{"formula": "NiMgSb2(02-21) surface", "sg": "P-3m1, No. 164", "case": "spin-restricted", "xc": "r2SCAN", "E_vac − E_F [eV]": 4.3}
{"formula": "Cu2Pt3Ti", "sg": "Cmmm, No. 65", "xc": "r2SCAN", "shear modulus of elasticity [GPa]": 88, "tensile modulus [GPa]": 234}
{"formula": "ScAsS(210) surface", "sg": "Pnma, No. 62", "xc": "r2SCAN", "surface formation energy [J/m²]": 0.6}
{"formula": "Y4N3(201) surface", "sg": "C2/m, No. 12", "xc": "r2SCAN", "surface formation energy [J/m²]": 1.3}
{"formula": "Hg3TeSe2", "sg": "Cc, No. 9", "xc": "r2SCAN+rVV10", "elongation ratio of the Wulff shape": 1.04, "degree of flatness of the equilibrium particle shape": 1.01, "Wulff area fraction of the main facet family [%]": 29, "surface energy weighted by Wulff facet area fractions [J/m²]": 0.29, "formation energy at a particle size of 5 nm [eV per atom]": -0.129, "Wulff shape sphericity Ψ": 0.913}
{"formula": "Zn5Ca2Ge", "sg": "Cmcm, No. 63", "xc": "r2SCAN+rVV10", "total magnetic moment per atom [μB/atom]": 0.0}
{"formula": "InZn3AgS5", "sg": "P1, No. 1", "case": "interstitial fluorine atom", "xc": "the study of a defect in HSE06 (with r2SCAN's lattice and size correction)", "donor level below the CBM (HSE06) [eV]": 1.79, "E_A − E_VBM of the defect (HSE06) [eV]": 0.66, "HSE06 energy separation between the deepest defect level and the nearest band edge [eV]": 0.66}
{"formula": "Zn9Cu2Y", "sg": "I4_1/amd, No. 141", "xc": "PBEsol", "bulk modulus B [GPa]": 108}
{"formula": "Ba3SiI2", "sg": "Fddd, No. 70", "xc": "r2SCAN+rVV10", "total magnetic moment per atom [μB/atom]": 0.0}
{"formula": "vacancy-ordered double perovskite Tl2ZrCl6", "sg": "Fm-3m", "xc": "r2SCAN+rVV10", "V/N [Å3/atom]": 27}
{"formula": "Ti6Ga2N", "sg": "P4/mmm", "xc": "r2SCAN", "total magnetic moment per atom [μB/atom]": 0.0}
{"formula": "Sr7PbRh8Te8O48", "sg": "P1", "xc": "r2SCAN", "crystallographic density D_x [g/cc]": 5.62, "energy above the lowest-energy combination of other phases [meV atom⁻¹]": 9, "E_coh [eV per atom]": 4.52}